First-principles data

* romarchite (SnO), Ru substitutional on Sn (Ru(Sn)): r2SCAN+rVV10 (remark: the spin is unsure) unpaired electron count at charge 0 2, m_loc(Ru), q = 0, PAW-sphere projection 1.62 Bohr magnetons